Computed values

(110)-oriented AgGaSeTe surface [Cc]; r²SCAN+rVV10; surface energy 0.44 J/m²
(111)-oriented TiV4W surface [F-43m]; r2SCAN; surface energy 2.70 J/m²
(10-11)-oriented AlHf2N MAX phase surface; r2SCAN; surface energy 1.86 J/m²
(112)-oriented CoLa2Sb4 surface [P-4m2]; r2SCAN; surface energy 0.81 J/m²
(101)-oriented Al3CaLiN4 surface [I4_1/a]; r2SCAN (remark: may be polar); surface energy 2.02 J/m²
(131)-oriented BeSe5Y6 surface [C2/m]; r2SCAN; surface energy 0.70 J/m²
majindeite (Mg2Mo3O8), (11-20)-oriented surface; r²SCAN+U; surface energy 1.49 J/m²
(101)-oriented B2La3N4 surface [Immm]; r2SCAN; surface energy 1.33 J/m²